Simulation summary

HSE06 hybrid DFT predicts that KRb2Ag3O6 (P2/m) (remark: doubtful: it includes the strain energy of another functional's geometry) has an enthalpy of mixing ΔH_mix from the Pmmm end members RbAgO2 and KAgO2 of 1.551 meV atom⁻¹.